compound  space group  case  functional  remark  result
monoclinic SnSeTe  #12  (110) surface, 7.6 Å thick  TM  -  DOS within ~0.2 eV of E<sub>F</sub> 0.418 states/eV per atom
hexagonal Ti<sub>2</sub>Co<sub>3</sub>Si  #194  (10-10) surface, 4.1 Å thick  r2SCAN meta-GGA  -  DOS within ~0.2 eV of E<sub>F</sub> 0.970 states/eV per atom
Hf4ZrCo5  P4/mmm  -  HSE06 hybrid DFT  doubtful  DOS within ~0.2 eV of E<sub>F</sub> 0.290 states/eV per atom; spin polarization near the Fermi level 64.06 %
tetragonal ZrRu<sub>2</sub>Si<sub>2</sub>  #139  -  HISS  -  DOS within ~0.2 eV of E<sub>F</sub> 0.238 states/eV per atom
cubic MgAg<sub>2</sub>Cu  #225  (110) surface, 11.1 Å thick  HSE12s  -  DOS within ~0.2 eV of E<sub>F</sub> 0.284 states/eV per atom
tetragonal Nb<sub>2</sub>W  #139  (001) surface, 19.4 Å thick  r2SCAN meta-GGA  -  DOS within ~0.2 eV of E<sub>F</sub> 0.983 states/eV per atom
SrScP  -  slab cut parallel to the (100) plane, thickness t ≈ 10 Å (ordered-cell indices), Sn substitution at the outermost Sc sites  r2SCAN meta-GGA  -  DOS within ~0.2 eV of E<sub>F</sub> 0.791 states/eV per atom
rhombohedral Sc<sub>3</sub>Rh<sub>4</sub>Zn  #166  -  AM05  -  DOS within ~0.2 eV of E<sub>F</sub> 0.297 states/eV per atom
BaCa<sub>3</sub>Pd  -  slab cut parallel to the (10-10) plane, thickness t ≈ 14 Å (ordered-cell indices), La substitution at the outermost Ba sites  r2SCAN meta-GGA  -  DOS within ~0.2 eV of E<sub>F</sub> 1.060 states/eV per atom
rhombohedral V<sub>2</sub>RhC  #160  (11-20) surface, 4.3 Å thick  DFT (PBEsol)  -  DOS within ~0.2 eV of E<sub>F</sub> 1.131 states/eV per atom
YPdNiIn  F-43m  (110) surface, 9.3 Å film  N12  -  DOS within ~0.2 eV of E<sub>F</sub> 0.631 states/eV per atom
monoclinic Mn<sub>2</sub>Fe  #15  (001) surface, 9.8 Å thick  DFT (PBEsol)  -  DOS within ~0.2 eV of E<sub>F</sub> 1.316 states/eV per atom
Mg3Y3PtSi2  P-62m  (10-10) surface, 6.2 Å film  DFT-LDA  -  DOS within ~0.2 eV of E<sub>F</sub> 0.450 states/eV per atom
cubic MgLaAgIn  #216  (110) surface, 5.1 Å thick  HSE03+SOC  -  DOS within ~0.2 eV of E<sub>F</sub> 0.930 states/eV per atom
hexagonal Hf<sub>6</sub>Si<sub>2</sub>P  #189  (10-10) surface, 6.2 Å thick  SOGGA  -  DOS within ~0.2 eV of E<sub>F</sub> 1.183 states/eV per atom
MnCu2Zn6  C2/m  -  DFT (PBEsol)  not the ground state  DOS within ~0.2 eV of E<sub>F</sub> 0.427 states/eV per atom; spin polarization near the Fermi level -34.30 %; maximum local spin moment 3.149 Bohr magnetons
tetragonal V<sub>5</sub>S<sub>4</sub>  #87  (101) surface, 5.9 Å thick  HSE06 hybrid DFT  -  DOS within ~0.2 eV of E<sub>F</sub> 0.336 states/eV per atom
hexagonal Y<sub>2</sub>TeSe  #194  (11-20) surface, 10.2 Å thick  r2SCAN meta-GGA  -  DOS within ~0.2 eV of E<sub>F</sub> 0.569 states/eV per atom
rhombohedral SrAu<sub>6</sub>Si  #166  -  vdW-DF  -  DOS within ~0.2 eV of E<sub>F</sub> 0.328 states/eV per atom
orthorhombic V<sub>3</sub>SiC  #63  -  vdW-DF2  -  DOS within ~0.2 eV of E<sub>F</sub> 0.627 states/eV per atom
Mo4InGeC2  P-6m2  (11-20) surface, 4.7 Å film  r2SCAN meta-GGA  -  DOS within ~0.2 eV of E<sub>F</sub> 0.680 states/eV per atom
trigonal FeCo<sub>3</sub>  #164  (10-10) surface, 4.2 Å thick  DFT (PBEsol)  -  DOS within ~0.2 eV of E<sub>F</sub> 1.183 states/eV per atom; spin polarization near the Fermi level -65.52 %; maximum local spin moment 2.779 Bohr magnetons
rhombohedral Pt<sub>2</sub>NiSi<sub>4</sub>  #166  -  vdW-DF-cx  -  DOS within ~0.2 eV of E<sub>F</sub> 0.348 states/eV per atom
Ta2Nb2Ru  I4/mmm  -  DFT-LDA  -  DOS within ~0.2 eV of E<sub>F</sub> 0.630 states/eV per atom